{"formula": "tin dioxide", "sg": "#141", "case": "lattice fixed to that of TiO2", "xc": "GGA-PBE", "mean electron effective mass [electron masses]": 0.31, "experiment": "unstrained SnO2 (P42/mnm): electron mass = 0.3 m_e (density-of-states)"}